First-principles data

* Be₃AsP (space group I2₁2₁2₁): r²SCAN net moment 0.00 μB per atom
* LuAuO₂ (space group R-3m): PBE energy of formation -2.19 eV per atom
* Cs₂NiO₂(001) surface (space group I4/mmm), against: water: HSE06, with the vacuum from r2SCAN ionisation energy by HSE06 4.22 eV, electron affinity by HSE06 0.01 eV
* PbFe₂Si₂O₈ (space group P-3): r2SCAN+U density 4.36 g/cm³, energy above competing phases 54 meV/atom
* CaV₂O₆ (calcium metavanadate) (space group C2/m): r2SCAN+rVV10 net moment 0.00 μB per atom
* MoCoNi6 (space group P63/mmc): r²SCAN volume 11.2 Å³ per atom
* ZnSi4P4Br2 (space group R-3m): r²SCAN volume 22.7 Å³ per atom
* Ni₂ZrS₄ (space group Cmmm): r²SCAN density 4.56 g/cm³, cohesive energy 4.76 eV/atom
* RbPaSe₃ (space group P6₃/mmc): HSE06 theoretical band gap 1.29 eV
* RbLiTe (space group P4/nmm): PBE net moment 0.00 μB per atom
* Co₂₁Ir₂Pt₆ (space group C2/m): r²SCAN energy of formation -0.04 eV per atom
* EuBe₃Al₂O₇ (space group R3m): PBEsol energy to lift an f electron into the empty bands, in the Hubbard-I limit 3.2 eV
* LiFeP₂S₆ (space group C2): r2SCAN+rVV10 density 2.65 g/cm³, energy above competing phases 0 meV/atom, cohesive energy 3.78 eV/atom
* MgBe₂H₆ (space group C2/m): r2SCANh theoretical band gap 5.53 eV
* cubic zinc indium sulfide (space group Fd-3m): HSE06 with spin-orbit coupling excess of the least direct gap over the band gap by HSE06 with spin-orbit coupling 0.10 eV, narrowing of HSE06's band gap by spin-orbit coupling 0.00 eV
* VCl₂ (vanadium(II) chloride) (space group Pmma): r2SCAN+U net moment 0.00 μB per atom
* HfCl2 (space group Pnma): PBE theoretical least direct gap 0.81 eV
* RbPd₂AuO₄ (space group I4/mmm), spin polarization neglected: r²SCAN energy of formation -0.59 eV per atom
* LiPd₂Cu (space group Fm-3m): r²SCAN volume 13.1 Å³ per atom
* CrWMoO₆ (space group P312): r²SCAN energy of formation -2.19 eV per atom
* AuO (space group I4₁/a): r2SCAN+rVV10 energy of formation -0.01 eV per atom
* ScMn6Ga2Ge4 (space group P6/mmm): PBE largest atomic moment 1.92 μB, size of the spin polarisation at Fermi level 31 %, lead of parallel spins over the best other order 23 meV per magnetic atom
* EuAuIn₄ (space group Cmcm): r²SCAN net moment 0.00 μB per atom
* YOCl (space group R-3m): HSE06 theoretical band gap 5.82 eV